{"compound": "Cs4KH3F2", "space_group": "Immm, orthorhombic", "method": "r2SCAN+rVV10", "nearest neighbours (K–F) [Å]": 2.75, "nearest neighbours (Cs–H) [Å]": 2.98}
{"compound": "C7H5N3S2", "space_group": "P2_1/c, monoclinic", "method": "r2SCAN+rVV10", "nearest neighbours (H–N) [Å]": 1.07, "nearest neighbours (C–H) [Å]": 1.08, "nearest neighbours (C–N) [Å]": 1.30, "nearest neighbours (C–C) [Å]": 1.38, "nearest neighbours (C–S) [Å]": 1.66}
{"compound": "YNbFe4", "space_group": "F-43m, cubic", "method": "r2SCAN", "nearest neighbours (Fe–Fe) [Å]": 2.52, "nearest neighbours (Nb–Fe) [Å]": 2.96, "nearest neighbours (Y–Fe) [Å]": 2.96}
{"compound": "Hf2AuAl2", "space_group": "P4/mbm, tetragonal", "method": "r2SCAN", "nearest neighbours (Au–Al) [Å]": 2.53, "nearest neighbours (Hf–Al) [Å]": 2.82}
{"compound": "GaTh5Se4", "space_group": "I4/m, tetragonal", "method": "r2SCAN+rVV10", "nearest neighbours (Ga–Th) [Å]": 2.95, "nearest neighbours (Th–Se) [Å]": 2.97}
{"compound": "AgBiSF2", "space_group": "Cmcm, orthorhombic", "method": "r2SCAN", "nearest neighbours (Ag–S) [Å]": 2.34, "nearest neighbours (Bi–F) [Å]": 2.35}
{"compound": "CaFe2CmO6", "space_group": "P-1", "method": "r2SCAN+U", "nearest neighbours (Fe–O) [Å]": 1.91, "nearest neighbours (Ca–O) [Å]": 2.34, "nearest neighbours (Cm–O) [Å]": 2.35}
{"compound": "In2Rh3O8", "space_group": "C2/m, monoclinic", "method": "r2SCAN", "nearest neighbours (Rh–O) [Å]": 1.99, "nearest neighbours (In–O) [Å]": 2.11}
{"compound": "Sr2Mg3Cu2", "space_group": "C2/m, monoclinic", "method": "r2SCAN", "nearest neighbours (Mg–Cu) [Å]": 2.76, "nearest neighbours (Sr–Cu) [Å]": 3.17}
{"compound": "Cs2RbMn2Br7", "space_group": "I4/mmm, tetragonal", "method": "r2SCAN+U+rVV10", "nearest neighbours (Mn–Br) [Å]": 2.65, "nearest neighbours (Cs–Br) [Å]": 3.59, "nearest neighbours (Rb–Br) [Å]": 3.71}
{"compound": "Y3Ir2Ge4", "space_group": "C2/m", "method": "r2SCAN", "nearest neighbours (Ir–Ge) [Å]": 2.44, "nearest neighbours (Y–Ge) [Å]": 2.91}
{"compound": "RbGdCdS3", "space_group": "Cmcm", "method": "r2SCAN+rVV10", "nearest neighbours (Cd–S) [Å]": 2.47, "nearest neighbours (Gd–S) [Å]": 2.80, "nearest neighbours (Rb–S) [Å]": 3.33}
{"compound": "C11H12Cl2N2S2", "space_group": "Fdd2, orthorhombic", "method": "r2SCAN+rVV10", "nearest neighbours (H–N) [Å]": 1.04, "nearest neighbours (C–H) [Å]": 1.08, "nearest neighbours (C–C) [Å]": 1.37, "nearest neighbours (C–S) [Å]": 1.73, "nearest neighbours (H–Cl) [Å]": 2.09}
{"compound": "SrCuZn2Ga", "space_group": "Imm2, orthorhombic", "method": "r2SCAN", "nearest neighbours (Cu–Ga) [Å]": 2.48, "nearest neighbours (Cu–Zn) [Å]": 2.50, "nearest neighbours (Sr–Zn) [Å]": 3.27}
{"compound": "Pt3Ga", "space_group": "P4/mbm, tetragonal", "method": "r2SCAN", "nearest neighbours (Pt–Ga) [Å]": 2.55}
{"compound": "Bi2FeGaO6", "space_group": "P1, triclinic", "method": "r2SCAN+U", "nearest neighbours (Ga–O) [Å]": 1.83, "nearest neighbours (Fe–O) [Å]": 1.84, "nearest neighbours (Bi–O) [Å]": 2.18}
{"compound": "AgPd2Te4", "space_group": "Fd-3m, cubic", "method": "r2SCAN+rVV10", "nearest neighbours (Pd–Te) [Å]": 2.71, "nearest neighbours (Ag–Te) [Å]": 2.73}
{"compound": "Ag5Br6", "space_group": "C2/m, monoclinic", "method": "r2SCAN+rVV10", "nearest neighbours (Ag–Br) [Å]": 2.75}
{"compound": "La2Ag2Zn", "space_group": "C2/m", "method": "r2SCAN", "nearest neighbours (Ag–Zn) [Å]": 2.65, "nearest neighbours (La–Ag) [Å]": 3.17, "nearest neighbours (La–Zn) [Å]": 3.20}
{"compound": "VB", "space_group": "Pnma, orthorhombic", "method": "r2SCAN", "nearest neighbours (B–B) [Å]": 1.79, "nearest neighbours (V–B) [Å]": 2.22}
{"compound": "CaPt2Sb2", "space_group": "P2_1/m, monoclinic", "method": "r2SCAN", "nearest neighbours (Pt–Sb) [Å]": 2.62, "nearest neighbours (Ca–Pt) [Å]": 3.09}
{"compound": "La2ZnSb", "space_group": "Amm2, orthorhombic", "method": "r2SCAN+rVV10", "nearest neighbours (Zn–Sb) [Å]": 2.84, "nearest neighbours (La–Zn) [Å]": 3.20}
{"compound": "Ti3Pd4Zn2", "space_group": "C2/m, monoclinic", "method": "r2SCAN", "nearest neighbours (Pd–Zn) [Å]": 2.68, "nearest neighbours (Ti–Pd) [Å]": 2.68}
{"compound": "Sc3AlSe6", "space_group": "Cmc2_1, orthorhombic", "method": "r2SCAN", "nearest neighbours (Al–Se) [Å]": 2.37, "nearest neighbours (Sc–Se) [Å]": 2.68}
{"compound": "Ti3AlN", "space_group": "C2/m", "method": "r2SCAN", "nearest neighbours (Ti–N) [Å]": 2.05, "nearest neighbours (Al–Al) [Å]": 2.68}
{"compound": "Fr2CuInCl6", "space_group": "Fm-3m", "method": "r2SCAN+rVV10", "nearest neighbours (Cu–Cl) [Å]": 2.54, "nearest neighbours (In–Cl) [Å]": 2.57, "nearest neighbours (Fr–Cl) [Å]": 3.61}
{"compound": "Ca2Au5Ge3", "space_group": "Ibam, orthorhombic", "method": "r2SCAN", "nearest neighbours (Au–Ge) [Å]": 2.46, "nearest neighbours (Ca–Au) [Å]": 3.14}
{"compound": "BaHfAu2Ga2", "space_group": "P-6m2, hexagonal", "method": "r2SCAN", "nearest neighbours (Au–Ga) [Å]": 2.59, "nearest neighbours (Hf–Ga) [Å]": 2.93, "nearest neighbours (Ba–Au) [Å]": 3.56}
{"compound": "Ag3MoBr6Cl2", "space_group": "C2/m, monoclinic", "method": "r2SCAN+U+rVV10", "nearest neighbours (Ag–Cl) [Å]": 2.49, "nearest neighbours (Mo–Br) [Å]": 2.60}
{"compound": "Cs2Er2NpSe6", "space_group": "C2/m, monoclinic", "method": "r2SCAN+rVV10", "nearest neighbours (Np–Se) [Å]": 2.83, "nearest neighbours (Er–Se) [Å]": 2.84, "nearest neighbours (Cs–Se) [Å]": 3.58}
{"compound": "MnAlSi", "space_group": "Pnma, orthorhombic", "method": "r2SCAN", "nearest neighbours (Mn–Si) [Å]": 2.42, "nearest neighbours (Mn–Al) [Å]": 2.46}
{"compound": "UNbB4", "space_group": "P6/mmm, hexagonal", "method": "r2SCAN", "nearest neighbours (B–B) [Å]": 1.78, "nearest neighbours (Nb–B) [Å]": 2.45, "nearest neighbours (U–B) [Å]": 2.69}